First-principles data

Compound  Space group  Method  Formation energy [eV/atom]
V₃Ag  Cmmm  PBEsol  0.13